Calculated properties

When a Cu (111) [Fm-3m]/GaSe (0001) [P63/mmc] Schottky contact, lattice match 2 is calculated with r2SCAN+rVV10 with HSE06 band edges (remark: this method failed a lab check: a barrier's change between two metals on one substrate), the n-type SBH is 0.434 eV and the p-type SBH is 1.36 eV. Measurements on Cu on GaSe find a Schottky barrier for holes of 0.68 eV (single crystal, internal photoemission). When CdS1−xTex (x = 0.25)/InxAl1−xAs (x = 0.5) (substrate: InP(110)) is calculated with HSE06 + spin-orbit coupling (remark: this method failed a lab check: barrier for electrons), the conduction band offset E_c(In0.5Al0.5As) − E_c(CdS0.75Te0.25) is 0.474 eV. We ran r2SCAN+rVV10 on a GaSb (110) [F-43m]/CaTiO3 (100) [Pnma] junction and found that its ideal work of separation (W_sep) is 0.434 J m-2, its shortest nearest-neighbor distance across the interface is 1.91 Å and its interface dipole (ID) is 0.711 eV. We ran r2SCAN+rVV10 on a Cu3Ge (100) [Pmmn]/Ru (0001) [P63/mmc] junction and found that its ideal work of separation (W_sep) is 4.39 J m-2, its shortest nearest-neighbor distance across the interface is 2.59 Å and its Φ(Cu3Ge) − Φ(Ru) is -0.249 eV. When a TmTl (110) [Pm-3m]/Cs (110) [Im-3m] junction is calculated with r2SCAN+rVV10, the ideal work of separation (W_sep) is 0.621 J m-2, the shortest nearest-neighbor distance across the interface is 3.61 Å and the Φ(TmTl) − Φ(Cs) is 1.76 eV. We ran r2SCAN+rVV10 with HSE06 band edges on a HoS (100) [Fm-3m]/Si3Ge (110) [P-4m2] [diamond structure (100)] Schottky contact (remark: this method failed a lab check: a barrier's change between two metals on one substrate; 4f levels left out) and found that its n-type SBH is 0.495 eV and its p-type SBH is 0.330 eV. When a Li2S (110) [Fm-3m]/CuInSe2 (110) [I-42d] junction is calculated with r2SCAN+rVV10, the ideal work of separation (W_sep) is 1.02 J m-2, the shortest nearest-neighbor distance across the interface is 2.31 Å and the interface dipole (ID) is -1.17 eV. When the SnO2 (100) [P42/mnm]/FeBO3 (10-11) [R-3c] heterojunction is calculated with r2SCAN+rVV10 with HSE06 band edges, the valence band offset E_v(SnO2) − E_v(FeBO3) is -0.487 eV and the conduction band offset E_c(SnO2) − E_c(FeBO3) is -1.37 eV. We ran DFT-r2SCAN on La2O [P4/mmm] and found that its atomic volume is 23 Å³/atom. We ran r2SCAN+rVV10 with HSE06 band edges on the In6WO12 (12-3-1) [R-3]/MoTe2 (0001) [P63/mmc] heterojunction, lattice match 2 and found that its valence band offset E_v(In6WO12) − E_v(MoTe2) is -2.67 eV and its conduction band offset E_c(In6WO12) − E_c(MoTe2) is -0.158 eV. We ran r2SCAN+rVV10 on Fm-3m TaN(100) on Fm-3m Ca(100) and found that its ideal work of separation (W_sep) is 1.39 J m-2, its shortest nearest-neighbor distance across the interface is 2.38 Å and its Φ(TaN) − Φ(Ca) is 0.249 eV. When a Pd (100) [Fm-3m]/LaAlO3 (110) [Pm-3m] junction, lattice match 3 is calculated with r2SCAN+rVV10 (remark: this method failed a lab check: work of separation), the ideal work of separation (W_sep) is 1.50 J m-2.